Task: estimate the hybrid DFT (HSE06) result for the (001) face of NbNi2 (Cmcm, no. 63) (11.0 Å film).
Answer: theoretical VBM–CBM gap 0.00 eV

Task: estimate the HSEsol result for the (100) face of Mn3Co4Ga (I4/mmm, no. 139) (6.0 Å film).
Answer: theoretical VBM–CBM gap 0.00 eV

Task: estimate the hybrid DFT (HSE06) result for the (001) face of Ba2SnTe3 (C2/c, no. 15) (18.1 Å film).
Answer: theoretical VBM–CBM gap 2.13 eV

Task: estimate the hybrid DFT (HSE06) result for the (101) surface of Mg4AgGa5 (P4/mmm) (8.9 Å film).
Answer: theoretical VBM–CBM gap 0.00 eV

Q: What does hybrid DFT (HSE06) give for Rb2BaCd2SeS3 (Cm, no. 8)?
A: The theoretical VBM–CBM gap is 2.47 eV.

Q: What does SCAN+rVV10 give for SnPbSi8Ge8C2 (P1)?
A: The theoretical VBM–CBM gap is 0.00 eV.

Q: What does hybrid DFT (HSE06) give for alpha-Zn3BPO7?
A: The theoretical VBM–CBM gap is 5.28 eV.

Q: What does HISS give for a (100)-oriented film of Ru5Rh (about 12 Å thick ({10-11} on the underlying hexagonal axes), with Ag for the outermost Ru)?
A: The theoretical VBM–CBM gap is 0.00 eV.